DFT (PBE) predicts that the (010) surface of TiMo [Cmme] (9.1 Å film) has a vacuum work function of 4.56 eV. DFT (PBE) gives the (110) surface of TiTaSi4 [F222] (6.2 Å film) a vacuum work function of 4.05 eV. DFT (r2SCAN) predicts that the (110) surface of B2 YIr (9.6 Å film) (remark: doubtful) has a vacuum work function of 3.74 eV. DFT (LDA) predicts that the (10-10) surface of TaGeC2 [P63mc] (14.1 Å film) has a vacuum work function of 5.00 eV. DFT (PBEsol) predicts that the (101) surface of RuCuAl4 [P4/mmm] (6.7 Å film) has a vacuum work function of 4.35 eV. In the lab, HfN (Fm-3m) shows a work function of 3.7 eV. DFT (PBEsol) gives the (10-10) surface of HfN [P63/mmc] (5.4 Å film) a vacuum work function of 3.87 eV. DFT (PBEsol) predicts that a (0001)-cut slab of Ti (about 12 Å thick, with Nb for the outermost Ti) has a vacuum work function of 4.86 eV. vdW-DF-C09 gives the (11-20) surface of LaY [P-6m2] (10.7 Å film) a vacuum work function of 2.20 eV. revPBE predicts that a (111)-cut slab of ordered Mg0.75Cd0.25 (about 8 Å thick) has a vacuum work function of 3.34 eV. DFT (PBEsol) gives the (11-20) surface of AgInSn [P3m1] (5.1 Å film) a vacuum work function of 4.17 eV. optB88-vdW gives an atomically thin sheet of FeOCl [Pmmn] (1 layer) (remark: not the ground state) a vacuum work function of 6.66 eV. DFT (LDA) gives the (10-10) surface of NiAs-type CrSb [P63/mmc] (3.5 Å film) a vacuum work function of 4.88 eV.